Relaxed structures from a DFT study of these cases:
- rutile TiO2 with 1 Er for Ti and 1 F for O in 16 formula units; lowest arrangement found, stress-free
- anatase TiO2 with 1 Er for Ti and 1 F for O in 16 formula units; lowest arrangement found, stress-free
- α-PbO2-type TiO2 with 1 Er for Ti and 1 F for O in 16 formula units; lowest arrangement found, stress-free

They can include metastable forms, forms that only their symmetry keeps from distorting, and reference structures, such as a clean host or a free molecule. Many lattices were held, and may come from another functional. Learned potentials proposed many of the starting structures, and made any amorphous part.

A crystal, started in the rutile structure (ErTi15O31F), loosely relaxed in PBEsol with the lattice free:
{"group": "Cm", "cell": {"a": 11.928, "b": 12.94, "c": 8.897, "beta": 131.97}, "sites": [["Er", "2a", 0.0039, 0, 0.0106], ["F", "2a", 0.4027, 0.5, 0.3072], ["O", "2a", 0.0964, 0, 0.6942], ["O", "2a", 0.0968, 0.5, 0.6913], ["O", "2a", 0.1542, 0.5, 0.3061], ["O", "2a", 0.1672, 0, 0.3354], ["O", "2a", 0.3396, 0.5, 0.6796], ["O", "2a", 0.3575, 0, 0.7074], ["O", "2a", 0.4047, 0, 0.3081], ["O", "4b", 0.0988, 0.2439, 0.1968], ["O", "4b", 0.1237, 0.4014, 0.0037], ["O", "4b", 0.1244, 0.3475, 0.496], ["O", "4b", 0.129, 0.1517, 0.5067], ["O", "4b", 0.1451, 0.1021, 0.0039], ["O", "4b", 0.1527, 0.2498, 0.8057], ["O", "4b", 0.3506, 0.2497, 0.1997], ["O", "4b", 0.3576, 0.3981, 0.0045], ["O", "4b", 0.3733, 0.3485, 0.4958], ["O", "4b", 0.3778, 0.1529, 0.504], ["O", "4b", 0.3801, 0.0985, 0.0021], ["O", "4b", 0.4052, 0.2563, 0.8101], ["Ti", "2a", 0.0091, 0.5, 0.0161], ["Ti", "2a", 0.1188, 0.5, 0.4866], ["Ti", "2a", 0.1545, 0, 0.5366], ["Ti", "2a", 0.2307, 0.5, 0.9728], ["Ti", "2a", 0.2524, 0, 0.9949], ["Ti", "2a", 0.3759, 0, 0.4951], ["Ti", "2a", 0.3784, 0.5, 0.5152], ["Ti", "4b", 0.118, 0.2483, 0.9864], ["Ti", "4b", 0.2398, 0.2494, 0.4787], ["Ti", "4b", 0.3651, 0.2519, 0.9861], ["Ti", "4b", 0.4904, 0.2509, 0.4798]]}

A crystal, started in the rutile structure (ErTi15O31F), loosely relaxed in PBEsol with the lattice free:
{"group": "Cm", "cell": {"a": 11.928, "b": 12.94, "c": 8.901, "beta": 131.97}, "sites": [["Er", "2a", 0.4952, 0.5, 0.0058], ["F", "2a", 0.3945, 0.5, 0.3028], ["O", "2a", 0.0874, 0.5, 0.6857], ["O", "2a", 0.0878, 0, 0.689], ["O", "2a", 0.1458, 0.5, 0.3015], ["O", "2a", 0.1581, 0, 0.3302], ["O", "2a", 0.3307, 0.5, 0.6744], ["O", "2a", 0.3486, 0, 0.703], ["O", "2a", 0.3954, 0, 0.3028], ["O", "4b", 0.0894, 0.2432, 0.1908], ["O", "4b", 0.1156, 0.4015, 0], ["O", "4b", 0.117, 0.3475, 0.4947], ["O", "4b", 0.1229, 0.1518, 0.5062], ["O", "4b", 0.1354, 0.102, 0.997], ["O", "4b", 0.1438, 0.25, 0.8005], ["O", "4b", 0.3415, 0.2497, 0.1947], ["O", "4b", 0.348, 0.398, 0.998], ["O", "4b", 0.3672, 0.3482, 0.4956], ["O", "4b", 0.3702, 0.1527, 0.5028], ["O", "4b", 0.3721, 0.0986, 0.9986], ["O", "4b", 0.396, 0.2556, 0.8042], ["Ti", "2a", 0.0003, 0.5, 0.0101], ["Ti", "2a", 0.1094, 0.5, 0.4803], ["Ti", "2a", 0.1456, 0, 0.531], ["Ti", "2a", 0.2216, 0.5, 0.9664], ["Ti", "2a", 0.2424, 0, 0.9872], ["Ti", "2a", 0.3669, 0, 0.489], ["Ti", "2a", 0.369, 0.5, 0.5096], ["Ti", "4b", 0.005, 0.2493, 0.5208], ["Ti", "4b", 0.1292, 0.2483, 0.0152], ["Ti", "4b", 0.2556, 0.25, 0.5223], ["Ti", "4b", 0.3764, 0.2518, 0.0146]]}

A crystal, started in the rutile structure (ErTi15O31F), loosely relaxed in PBEsol with the lattice free:
{"group": "Cm", "cell": {"a": 11.931, "b": 12.95, "c": 8.895, "beta": 132.06}, "sites": [["Er", "2a", 0.1154, 0, 0.4829], ["F", "2a", 0.2655, 0.5, 0.7832], ["O", "2a", 0.0236, 0.5, 0.7994], ["O", "2a", 0.0237, 0, 0.7994], ["O", "2a", 0.215, 0.5, 0.1834], ["O", "2a", 0.2161, 0, 0.1835], ["O", "2a", 0.2801, 0, 0.8123], ["O", "2a", 0.4516, 0.5, 0.1556], ["O", "2a", 0.4668, 0, 0.1861], ["O", "4b", 0.0211, 0.244, 0.2952], ["O", "4b", 0.2152, 0.2437, 0.682], ["O", "4b", 0.2402, 0.4018, 0.4912], ["O", "4b", 0.2423, 0.3479, 0.9864], ["O", "4b", 0.2469, 0.1523, 0.9946], ["O", "4b", 0.2623, 0.102, 0.489], ["O", "4b", 0.2695, 0.2501, 0.2917], ["O", "4b", 0.4674, 0.25, 0.6865], ["O", "4b", 0.4747, 0.3978, 0.4892], ["O", "4b", 0.4919, 0.3479, 0.9865], ["O", "4b", 0.4954, 0.1523, 0.9947], ["O", "4b", 0.4989, 0.0983, 0.4913], ["Ti", "2a", 0.0109, 0, 0.0053], ["Ti", "2a", 0.1078, 0.5, 0.4673], ["Ti", "2a", 0.2424, 0.5, 0.0053], ["Ti", "2a", 0.2442, 0, 0.9878], ["Ti", "2a", 0.3703, 0.5, 0.5055], ["Ti", "2a", 0.3833, 0, 0.5057], ["Ti", "2a", 0.4914, 0, 0.9877], ["Ti", "4b", 0.002, 0.2478, 0.5046], ["Ti", "4b", 0.1294, 0.25, 0.0105], ["Ti", "4b", 0.2549, 0.2478, 0.5056], ["Ti", "4b", 0.3797, 0.2514, 0.0112]]}

A crystal, started in the rutile structure (1 Er, 1 F, 31 O and 15 Ti atoms), loosely relaxed in PBEsol with the lattice free:
48
Lattice="4.5848 4.5887 5.9538 4.5884 4.5835 -5.9526 -4.6609 4.6597 -5.9499" pbc="T T T"
O 0.803 8.337 -10.435
Ti -0.064 9.17 -8.969
O -1.486 7.816 -8.918
O 1.33 10.635 -8.931
Ti 2.292 6.857 -7.447
O 0.849 8.297 -7.446
O 1.329 6.004 -5.98
O -1.483 7.815 -5.951
O 3.15 7.833 -5.983
Ti -0.018 9.182 -6.032
Ti 4.434 9.334 -6.023
O 1.332 10.628 -5.959
O 0.869 3.691 -4.464
O -0.966 5.526 -4.464
O 3.661 5.483 -4.452
Ti -2.262 6.822 -4.479
Ti 2.294 6.873 -4.538
F 5.458 8.278 -4.465
O 3.601 10.136 -4.463
O 0.811 8.342 -4.439
O 1.29 5.96 -3.186
O 3.207 7.866 -3.191
Ti 0.014 4.598 -2.998
O -1.443 3.231 -2.94
Ti 4.396 9.304 -2.911
O 5.903 10.582 -2.938
Ti 2.197 2.356 -1.473
O 0.877 3.776 -1.478
O 3.769 5.381 -1.49
O -0.918 5.584 -1.502
Er 2.243 6.91 -1.487
Ti 6.79 6.942 -1.543
O 5.373 8.269 -1.495
O 0.708 8.438 -1.491
O 3.566 10.063 -1.473
O 1.364 1.434 0.004
O 7.717 7.787 -0.009
Ti 4.554 9.138 0.013
Ti 9.129 9.161 -0.026
O 1.279 5.946 0.216
O 3.187 7.861 0.217
O 3.659 5.493 1.491
Ti 6.862 6.864 1.466
Ti 2.28 6.852 1.559
Ti 4.582 4.592 2.898
O 3.127 3.2 2.968
O 5.947 6.017 2.987
O 3.622 5.526 4.477

A crystal, started in the rutile structure (ErTi15O31F), relaxed in PBEsol with the lattice free:
{"group": "Fmm2", "cell": {"a": 11.93, "b": 12.943, "c": 13.223}, "sites": [["Er", "4a", 0, 0, 0.6267], ["F", "4a", 0, 0, 0.9771], ["O", "4a", 0, 0, 0.2754], ["O", "4a", 0, 0, 0.4619], ["O", "4a", 0, 0, 0.7902], ["O", "8b", 0.25, 0.25, 0.025], ["O", "8b", 0.25, 0.25, 0.2222], ["O", "8c", 0, 0.2432, 0.7203], ["O", "8c", 0, 0.2445, 0.5273], ["O", "8d", 0.2496, 0, 0.2765], ["O", "8d", 0.2499, 0, 0.9684], ["O", "16e", 0.1208, 0.0983, 0.1233], ["O", "16e", 0.1242, 0.1518, 0.8771], ["O", "16e", 0.1246, 0.1525, 0.3729], ["O", "16e", 0.1439, 0.1021, 0.6229], ["Ti", "4a", 0, 0, 0.1345], ["Ti", "8b", 0.25, 0.25, 0.3853], ["Ti", "8c", 0, 0.249, 0.886], ["Ti", "8d", 0.1236, 0, 0.374], ["Ti", "8d", 0.1341, 0, 0.8653], ["Ti", "8d", 0.2435, 0, 0.1145], ["Ti", "16e", 0.1261, 0.2478, 0.6321]]}

A crystal, started in the rutile structure (ErTi15O31F), relaxed in r2SCAN+rVV10 with the lattice free:
{"group": "Fmm2", "cell": {"a": 11.972, "b": 12.93, "c": 13.18}, "sites": [["Er", "4a", 0, 0, 0.6265], ["F", "4a", 0, 0, 0.9771], ["O", "4a", 0, 0, 0.2752], ["O", "4a", 0, 0, 0.4617], ["O", "4a", 0, 0, 0.7904], ["O", "8b", 0.25, 0.25, 0.025], ["O", "8b", 0.25, 0.25, 0.2228], ["O", "8c", 0, 0.2433, 0.7208], ["O", "8c", 0, 0.2442, 0.5272], ["O", "8d", 0.2497, 0, 0.2763], ["O", "8d", 0.2499, 0, 0.4687], ["O", "16e", 0.1208, 0.0983, 0.1232], ["O", "16e", 0.1242, 0.1517, 0.8775], ["O", "16e", 0.1246, 0.1525, 0.3728], ["O", "16e", 0.1436, 0.1022, 0.6232], ["Ti", "4a", 0, 0, 0.1344], ["Ti", "8b", 0.25, 0.25, 0.3842], ["Ti", "8c", 0, 0.2491, 0.8849], ["Ti", "8d", 0.1238, 0, 0.3742], ["Ti", "8d", 0.1339, 0, 0.8656], ["Ti", "8d", 0.2438, 0, 0.1156], ["Ti", "16e", 0.1262, 0.2479, 0.6316]]}

A crystal, started in the rutile structure (ErTi15O31F), relaxed in LDA with the lattice free:
{"group": "Fmm2", "cell": {"a": 11.846, "b": 12.846, "c": 13.051}, "sites": [["Er", "4a", 0, 0, 0.6271], ["F", "4a", 0, 0, 0.977], ["O", "4a", 0, 0, 0.2754], ["O", "4a", 0, 0, 0.4625], ["O", "4a", 0, 0, 0.7907], ["O", "8b", 0.25, 0.25, 0.0253], ["O", "8b", 0.25, 0.25, 0.2236], ["O", "8c", 0, 0.2436, 0.722], ["O", "8c", 0, 0.2443, 0.5276], ["O", "8d", 0.2492, 0, 0.276], ["O", "8d", 0.2499, 0, 0.9689], ["O", "16e", 0.1207, 0.0986, 0.1231], ["O", "16e", 0.1242, 0.1515, 0.8774], ["O", "16e", 0.1245, 0.1523, 0.3729], ["O", "16e", 0.1438, 0.1023, 0.6234], ["Ti", "4a", 0, 0, 0.134], ["Ti", "8b", 0.25, 0.25, 0.3825], ["Ti", "8c", 0, 0.2491, 0.8829], ["Ti", "8d", 0.1238, 0, 0.3744], ["Ti", "8d", 0.1341, 0, 0.8663], ["Ti", "8d", 0.2435, 0, 0.1166], ["Ti", "16e", 0.126, 0.2479, 0.6305]]}

A crystal, started in the rutile structure (ErTi15O31F), relaxed in PBEsol with the lattice free:
{"group": "Cm", "cell": {"a": 11.904, "b": 13.059, "c": 8.842, "beta": 132.25}, "sites": [["Er", "2a", 0.1346, 0.5, 0.5225], ["F", "2a", 0.1536, 0.5, 0.2919], ["O", "2a", 0.0762, 0.5, 0.7032], ["O", "2a", 0.098, 0, 0.6919], ["O", "2a", 0.143, 0, 0.2945], ["O", "2a", 0.3382, 0, 0.687], ["O", "2a", 0.3727, 0.5, 0.7036], ["O", "2a", 0.385, 0, 0.2945], ["O", "2a", 0.3987, 0.5, 0.2969], ["O", "4b", 0.0886, 0.2466, 0.185], ["O", "4b", 0.1172, 0.3367, 0.4888], ["O", "4b", 0.119, 0.1485, 0.4925], ["O", "4b", 0.1195, 0.4019, 0.9988], ["O", "4b", 0.1242, 0.0986, 0.999], ["O", "4b", 0.1445, 0.2481, 0.7956], ["O", "4b", 0.3416, 0.2533, 0.1856], ["O", "4b", 0.3608, 0.4037, 0.9773], ["O", "4b", 0.3644, 0.349, 0.488], ["O", "4b", 0.3676, 0.153, 0.4884], ["O", "4b", 0.3748, 0.0971, 0.0008], ["O", "4b", 0.396, 0.2486, 0.7955], ["Ti", "2a", 0.0032, 0, 0.9916], ["Ti", "2a", 0.1164, 0, 0.4799], ["Ti", "2a", 0.2489, 0.5, 0.9966], ["Ti", "2a", 0.2601, 0, 0.0092], ["Ti", "2a", 0.3668, 0, 0.4888], ["Ti", "2a", 0.3939, 0.5, 0.5127], ["Ti", "2a", 0.4877, 0, 0.9689], ["Ti", "4b", 0.1268, 0.2498, 0.9921], ["Ti", "4b", 0.2479, 0.2478, 0.4898], ["Ti", "4b", 0.3755, 0.2514, 0.9893], ["Ti", "4b", 0.4971, 0.2541, 0.4892]]}

A crystal, started in the rutile structure (ErTi15O31F), relaxed in r2SCAN+rVV10 with the lattice free:
{"group": "Cm", "cell": {"a": 11.935, "b": 13.034, "c": 8.844, "beta": 132.37}, "sites": [["Er", "2a", 0.1377, 0.5, 0.5256], ["F", "2a", 0.156, 0.5, 0.2934], ["O", "2a", 0.0784, 0.5, 0.7041], ["O", "2a", 0.1002, 0, 0.6922], ["O", "2a", 0.1453, 0, 0.2949], ["O", "2a", 0.341, 0, 0.6884], ["O", "2a", 0.3761, 0.5, 0.7067], ["O", "2a", 0.3879, 0, 0.296], ["O", "2a", 0.4017, 0.5, 0.2984], ["O", "4b", 0.091, 0.2465, 0.1856], ["O", "4b", 0.1197, 0.3365, 0.49], ["O", "4b", 0.1217, 0.1485, 0.4928], ["O", "4b", 0.1222, 0.4023, 0.0014], ["O", "4b", 0.1264, 0.0988, 0.9994], ["O", "4b", 0.1477, 0.2482, 0.7973], ["O", "4b", 0.3439, 0.2536, 0.1857], ["O", "4b", 0.3632, 0.4038, 0.9773], ["O", "4b", 0.3671, 0.349, 0.4884], ["O", "4b", 0.3706, 0.1531, 0.4889], ["O", "4b", 0.3763, 0.0971, 0.0014], ["O", "4b", 0.3993, 0.2483, 0.7974], ["Ti", "2a", 0.117, 0, 0.4812], ["Ti", "2a", 0.24, 0.5, 0.9984], ["Ti", "2a", 0.2543, 0, 0.0111], ["Ti", "2a", 0.3686, 0, 0.4899], ["Ti", "2a", 0.3956, 0.5, 0.5152], ["Ti", "2a", 0.4816, 0, 0.97], ["Ti", "2a", 0.4949, 0.5, 0.9944], ["Ti", "4b", 0.1179, 0.2475, 0.9873], ["Ti", "4b", 0.2412, 0.247, 0.4823], ["Ti", "4b", 0.3667, 0.2511, 0.9847], ["Ti", "4b", 0.4909, 0.2534, 0.4824]]}

A crystal, started in the rutile structure (ErTi15O31F), relaxed in LDA with the lattice free:
{"group": "Cm", "cell": {"a": 11.811, "b": 12.929, "c": 8.761, "beta": 132.34}, "sites": [["Er", "2a", 0.1428, 0.5, 0.5364], ["F", "2a", 0.1545, 0.5, 0.2958], ["O", "2a", 0.0757, 0.5, 0.7058], ["O", "2a", 0.1002, 0, 0.6925], ["O", "2a", 0.144, 0, 0.2943], ["O", "2a", 0.3415, 0, 0.6892], ["O", "2a", 0.3799, 0.5, 0.7081], ["O", "2a", 0.3914, 0, 0.298], ["O", "2a", 0.4018, 0.5, 0.2971], ["O", "4b", 0.089, 0.246, 0.1836], ["O", "4b", 0.1179, 0.3373, 0.4872], ["O", "4b", 0.1216, 0.1487, 0.4931], ["O", "4b", 0.1227, 0.4021, 0.0034], ["O", "4b", 0.1276, 0.0988, 0.0013], ["O", "4b", 0.1452, 0.2483, 0.7943], ["O", "4b", 0.3434, 0.2542, 0.1838], ["O", "4b", 0.3601, 0.4041, 0.972], ["O", "4b", 0.365, 0.3492, 0.485], ["O", "4b", 0.3688, 0.153, 0.4857], ["O", "4b", 0.3754, 0.0976, 0.9998], ["O", "4b", 0.3982, 0.2486, 0.7944], ["Ti", "2a", 0.1197, 0, 0.4863], ["Ti", "2a", 0.2427, 0.5, 0.9992], ["Ti", "2a", 0.2557, 0, 0.0116], ["Ti", "2a", 0.3665, 0, 0.4863], ["Ti", "2a", 0.3931, 0.5, 0.5105], ["Ti", "2a", 0.4843, 0, 0.9725], ["Ti", "2a", 0.4971, 0.5, 0.9955], ["Ti", "4b", 0.1197, 0.248, 0.9899], ["Ti", "4b", 0.2431, 0.2474, 0.4865], ["Ti", "4b", 0.3682, 0.2504, 0.9867], ["Ti", "4b", 0.4927, 0.2532, 0.4863]]}

A crystal, started in the columbite structure (1 Er, 1 F, 31 O and 15 Ti atoms), loosely relaxed in PBEsol with the lattice free:
48
Lattice="4.5765 5.5103 0.0357 4.5971 -5.5274 0.0259 -0.0665 -0.0088 -9.8476" pbc="T T T"
O 3.335 -3.336 -9.535
O 8.072 -0.657 -9.395
F 3.405 2.072 -9.396
O 3.39 -0.571 -9.268
Ti 4.547 -4.501 -8.637
Ti 2.216 -1.786 -8.623
Ti 6.85 -1.781 -8.508
Ti 4.654 0.829 -8.504
O 5.822 -3.447 -7.754
O 0.973 -0.635 -7.803
O 5.796 2.084 -7.764
O 5.588 -0.668 -7.739
O 3.287 -2.107 -6.986
O 8.071 0.652 -6.997
O 3.31 3.383 -6.967
O 3.501 0.646 -6.925
Ti 4.559 4.552 -6.175
Ti 4.473 -1.017 -6.06
Ti 2.256 1.769 -6.143
Ti 6.818 1.757 -6.14
O 5.557 0.65 -5.355
O 5.786 -2.122 -5.314
O 0.983 0.652 -5.324
O 5.744 3.387 -5.345
O 3.273 -3.448 -4.564
O 3.458 -0.686 -4.519
O 8.094 -0.641 -4.518
O 3.256 2.092 -4.526
Ti 4.472 -4.575 -3.727
Ti 2.142 -1.806 -3.71
Ti 6.855 -1.779 -3.712
Ti 4.521 0.962 -3.701
O 5.67 -0.593 -3.03
O 0.968 -0.629 -2.888
O 5.706 2.09 -2.86
O 5.721 -3.362 -2.793
O 3.124 -2.221 -2.206
O 3.476 0.693 -2.104
O 3.286 3.432 -2.066
O 8.07 0.637 -2.032
Ti 2.193 1.804 -1.356
Ti 6.841 1.811 -1.251
Er 4.59 -1.088 -1.207
Ti 4.538 4.543 -1.201
O 1.021 0.655 -0.436
O 5.798 3.443 -0.369
O 5.654 0.7 -0.3
O 6.07 -2.275 -0.222

A crystal, started in the columbite structure (1 Er, 1 F, 31 O and 15 Ti atoms), loosely relaxed in PBEsol with the lattice free:
48
Lattice="4.5674 5.5025 0.0316 4.6165 -5.5432 0.0236 -0.0596 -0.0071 -9.8172" pbc="T T T"
O 3.305 -3.422 -9.42
O 3.498 -0.678 -9.427
O 8.088 -0.673 -9.366
O 3.319 2.112 -9.371
Ti 4.537 -4.54 -8.579
Ti 4.518 0.944 -8.551
Ti 2.3 -1.772 -8.495
Ti 6.822 -1.799 -8.547
O 5.811 -3.437 -7.752
O 0.988 -0.663 -7.834
O 5.768 2.101 -7.759
O 5.592 -0.685 -7.697
O 3.307 -2.099 -6.953
O 3.515 0.625 -6.967
O 3.253 3.413 -6.964
O 8.079 0.642 -6.939
Ti 2.291 1.78 -6.17
Ti 4.521 4.525 -6.152
Ti 6.785 1.741 -6.131
Ti 4.603 -1.032 -6.049
O 1.116 0.559 -5.515
O 5.57 0.577 -5.285
O 5.701 3.393 -5.297
O 5.747 -2.234 -5.182
O 3.111 -3.32 -4.617
O 3.512 -0.669 -4.476
O 8.086 -0.733 -4.529
O 3.31 2.054 -4.494
Er 4.648 -4.448 -3.742
Ti 2.22 -1.816 -3.728
Ti 4.527 0.938 -3.655
Ti 6.915 -1.82 -3.58
O 1.058 -0.693 -2.784
O 5.649 -0.667 -2.818
O 5.805 2.055 -2.783
O 6.039 -3.31 -2.666
O 3.39 -2.191 -2.107
O 3.558 0.614 -2.018
O 3.407 3.467 -2.006
F 8.024 0.58 -1.903
Ti 4.595 -1.048 -1.234
Ti 2.345 1.786 -1.168
Ti 6.73 1.889 -1.108
Ti 4.635 4.512 -1.122
O 5.637 0.631 -0.365
O 1.026 0.67 -0.423
O 5.867 -2.102 -0.335
O 5.847 3.377 -0.336

A crystal, started in the columbite structure (1 Er, 1 F, 31 O and 15 Ti atoms), loosely relaxed in PBEsol with the lattice free:
48
Lattice="4.578 5.5101 -0.0214 4.5957 -5.5247 -0.0121 0.0362 0.0084 -9.8439" pbc="T T T"
O 3.362 -3.41 -9.468
O 3.599 -0.692 -9.504
O 8.191 -0.673 -9.47
O 3.39 2.074 -9.48
Ti 6.915 -1.808 -8.667
Ti 4.733 0.986 -8.747
Ti 4.575 -4.538 -8.609
Ti 2.341 -1.737 -8.597
O 5.778 -3.338 -7.968
O 5.74 -0.658 -7.838
O 5.88 2.12 -7.822
O 1.131 -0.585 -7.703
O 3.714 0.522 -7.192
O 3.378 -2.111 -6.989
O 8.143 0.673 -7.007
O 3.369 3.461 -7.048
Ti 4.537 -0.829 -6.287
Er 2.31 1.676 -6.171
Ti 6.895 1.788 -6.161
Ti 4.558 4.544 -6.127
O 5.637 0.66 -5.356
O 5.834 3.392 -5.352
F 5.799 -2.079 -5.3
O 0.858 0.533 -5.179
O 3.49 -0.593 -4.644
O 3.337 -3.396 -4.526
O 8.038 -0.706 -4.526
O 3.417 2.167 -4.362
Ti 4.552 -4.553 -3.658
Ti 2.277 -1.762 -3.721
Ti 4.61 0.962 -3.683
Ti 6.983 -1.822 -3.531
O 5.852 -3.44 -2.875
O 5.61 -0.691 -2.901
O 5.855 2.101 -2.884
O 1.04 -0.687 -2.829
O 3.34 -2.12 -2.112
O 3.543 0.632 -2.077
O 8.105 0.614 -2.057
O 3.355 3.412 -1.995
Ti 4.604 -1.013 -1.272
Ti 6.921 1.802 -1.284
Ti 2.299 1.734 -1.218
Ti 4.643 4.562 -1.179
O 5.862 -2.123 -0.481
O 5.666 0.618 -0.483
O 1.046 0.631 -0.397
O 5.843 3.401 -0.387

A crystal, started in the columbite structure (1 Er, 1 F, 31 O and 15 Ti atoms), loosely relaxed in PBEsol with the lattice free:
48
Lattice="4.5821 5.5107 0.0198 4.5992 -5.5248 0.0289 -0.0526 0.0081 -9.8383" pbc="T T T"
O 3.295 2.131 -9.47
O 3.319 -3.394 -9.382
O 3.538 -0.652 -9.35
O 8.087 -0.68 -9.446
Ti 6.959 -1.911 -8.676
Ti 4.555 -4.571 -8.585
Ti 2.26 -1.772 -8.601
Ti 4.502 1.019 -8.638
O 5.768 -3.401 -7.809
O 0.989 -0.666 -7.757
F 5.61 -0.69 -7.815
O 5.771 2.079 -7.769
O 3.255 -2.1 -6.967
O 8.085 0.623 -6.974
O 3.491 0.658 -7.009
O 3.265 3.435 -7.035
Ti 6.84 1.745 -6.169
Ti 2.187 1.776 -6.204
Ti 4.44 -0.974 -6.056
Ti 4.559 4.487 -6.12
O 5.645 0.546 -5.495
O 0.97 0.605 -5.355
O 5.704 -2.112 -5.345
O 5.717 3.313 -5.209
O 3.099 2.217 -4.681
O 3.291 -3.467 -4.517
O 3.457 -0.717 -4.546
O 8.084 -0.665 -4.498
Ti 4.521 -4.584 -3.713
Ti 6.809 -1.814 -3.738
Er 4.553 1.084 -3.669
Ti 2.264 -1.86 -3.593
O 5.8 -3.466 -2.867
O 1.032 -0.664 -2.872
O 5.646 -0.714 -2.786
O 5.997 2.209 -2.659
O 3.37 3.322 -2.161
O 3.416 -2.113 -2.016
O 8.141 0.595 -2.019
O 3.439 0.563 -1.87
Ti 2.198 1.757 -1.308
Ti 4.587 4.471 -1.267
Ti 4.611 -0.975 -1.192
Ti 6.967 1.755 -1.139
O 5.866 -2.119 -0.38
O 1.02 0.636 -0.401
O 5.654 0.652 -0.338
O 5.845 3.433 -0.341

A crystal, started in the columbite structure (1 Er, 1 F, 31 O and 15 Ti atoms), loosely relaxed in PBEsol with the lattice free:
48
Lattice="4.5733 5.5156 0.0223 4.5931 -5.532 0.0289 -0.0553 0.0059 -9.8529" pbc="T T T"
O 3.107 -3.276 -9.591
O 8.018 -0.712 -9.505
O 3.26 2.06 -9.455
O 3.468 -0.653 -9.427
Er 4.531 -4.473 -8.601
Ti 2.285 -1.812 -8.556
Ti 6.814 -1.813 -8.58
Ti 4.519 0.97 -8.594
O 5.591 -0.655 -7.771
O 5.793 2.059 -7.75
O 1.039 -0.705 -7.725
O 5.97 -3.29 -7.621
O 3.368 -2.176 -7.03
O 3.525 0.632 -6.966
O 3.379 3.419 -6.972
O 8.007 0.562 -6.76
Ti 2.375 1.848 -6.157
Ti 4.605 -0.993 -6.118
Ti 6.826 1.765 -6.094
Ti 4.555 4.54 -6.13
O 5.83 -2.074 -5.265
O 5.577 0.628 -5.284
O 1.053 0.701 -5.334
O 5.82 3.422 -5.296
O 3.317 -3.413 -4.496
O 3.516 -0.657 -4.533
O 3.34 2.133 -4.479
O 8.123 -0.651 -4.42
Ti 4.653 -4.534 -3.803
Ti 2.248 -1.776 -3.709
Ti 4.532 0.948 -3.673
Ti 6.87 -1.774 -3.634
O 0.985 -0.648 -2.916
O 5.769 2.121 -2.867
O 5.808 -3.429 -2.848
O 5.605 -0.667 -2.799
O 3.285 -2.078 -2.076
O 3.525 0.639 -2.057
O 3.282 3.437 -2.056
F 8.036 0.69 -2.04
Ti 2.282 1.782 -1.25
Ti 4.542 -1.023 -1.208
Ti 6.658 1.916 -1.164
Ti 4.573 4.523 -1.215
O 1.072 0.571 -0.612
O 5.586 0.627 -0.388
O 5.702 3.385 -0.368
O 5.763 -2.187 -0.306

A crystal, started in the columbite structure (1 Er, 1 F, 31 O and 15 Ti atoms), relaxed in PBEsol with the lattice free:
48
Lattice="4.5952 5.5244 0.0219 4.5688 -5.5026 0.0388 -0.0656 0.0153 -9.8401" pbc="T T T"
O 3.249 -3.407 -9.401
O 8.033 -0.658 -9.387
O 3.486 -0.615 -9.434
O 3.242 2.111 -9.437
Ti 6.665 -1.746 -8.754
Ti 4.539 -4.52 -8.58
Ti 2.272 -1.768 -8.601
Ti 4.5 1.04 -8.548
O 1.082 -0.56 -7.937
O 5.562 -0.615 -7.769
O 5.726 -3.374 -7.737
O 5.712 2.206 -7.648
F 3.165 3.314 -7.149
O 3.295 -2.056 -6.954
O 3.49 0.685 -6.951
O 8.064 0.717 -6.977
Ti 4.553 -0.956 -6.116
Ti 2.161 1.748 -6.101
Ti 6.885 1.824 -6.079
Er 4.587 4.458 -6.104
O 5.841 -2.079 -5.317
O 5.628 0.647 -5.298
O 1.074 0.651 -5.226
O 6.004 3.287 -5.118
O 3.386 2.183 -4.611
O 3.411 -3.43 -4.471
O 3.555 -0.627 -4.495
O 8.023 -0.567 -4.279
Ti 4.629 1.028 -3.71
Ti 2.341 -1.784 -3.626
Ti 6.854 -1.779 -3.613
Ti 4.518 -4.551 -3.549
O 5.843 -3.419 -2.81
O 1.049 -0.689 -2.819
O 5.602 -0.632 -2.829
O 5.849 2.073 -2.783
O 3.545 0.651 -2.08
O 3.36 -2.123 -1.998
O 3.343 3.397 -2.041
O 8.128 0.665 -1.929
Ti 4.51 -0.892 -1.253
Ti 2.279 1.755 -1.252
Ti 4.592 4.512 -1.194
Ti 6.856 1.791 -1.127
O 5.78 -2.105 -0.426
O 1.037 0.654 -0.438
O 5.845 3.406 -0.357
O 5.623 0.665 -0.326

A crystal, started in the columbite structure (1 Er, 1 F, 31 O and 15 Ti atoms), loosely relaxed in r2SCAN+rVV10 with the lattice free:
48
Lattice="4.5913 5.521 0.0234 4.57 -5.5034 0.0383 -0.0665 0.0134 -9.8512" pbc="T T T"
O 3.242 2.111 -9.45
O 3.25 -3.406 -9.411
O 8.028 -0.662 -9.398
O 3.482 -0.614 -9.446
Ti 6.659 -1.749 -8.762
Ti 4.533 -4.527 -8.589
Ti 2.268 -1.765 -8.611
Ti 4.497 1.04 -8.558
O 1.083 -0.56 -7.938
O 5.564 -0.613 -7.774
O 5.717 -3.375 -7.747
O 5.701 2.212 -7.649
F 3.158 3.304 -7.164
O 3.296 -2.062 -6.962
O 3.486 0.68 -6.961
O 8.053 0.703 -6.984
Ti 4.551 -0.956 -6.123
Ti 2.155 1.744 -6.112
Ti 6.888 1.818 -6.084
Er 4.58 4.433 -6.108
O 5.839 -2.083 -5.323
O 5.63 0.642 -5.3
O 1.077 0.644 -5.234
O 6 3.278 -5.114
O 3.391 2.191 -4.623
O 3.421 -3.424 -4.479
O 3.553 -0.622 -4.5
O 8.017 -0.566 -4.288
Ti 4.626 1.031 -3.716
Ti 4.521 -4.554 -3.559
Ti 2.343 -1.785 -3.629
Ti 6.851 -1.778 -3.616
O 5.841 -3.419 -2.815
O 1.053 -0.686 -2.821
O 5.604 -0.63 -2.828
O 5.845 2.074 -2.782
O 3.54 0.646 -2.083
O 3.363 -2.127 -2.001
O 3.343 3.39 -2.045
O 8.123 0.657 -1.935
Ti 4.511 -0.896 -1.252
Ti 2.277 1.751 -1.254
Ti 4.591 4.506 -1.195
Ti 6.857 1.785 -1.128
O 5.775 -2.112 -0.422
O 1.039 0.649 -0.436
O 5.838 3.397 -0.353
O 5.626 0.657 -0.323
